1. free-standing 2H-WSe2 monolayer with an adsorbed Na atom: rev-vdW-DF2 most stable charge with Fermi level in mid gap 1 e